CoIr2Si6 (space group P-3m1), +2% uniaxial strain along [1-100]
functional: DFT (PBE)
lattice constant a: 4.008 Å
lattice parameter c: 9.757 Å
ρ: 7.609 g/cm³
mean nearest-neighbour distance: 2.389 Å
shortest Si–X distance (X in the first shell): 2.294 Å
d_max from Si to its first coordination shell: 2.991 Å

Hf2TiSnS8 (space group Cm), +1.5% biaxial strain in the (100) plane
functional: PBE+D3(BJ)
remark: doubtful: the gap is so narrow that the bands may be inverted
electron band mass: 0.54 m₀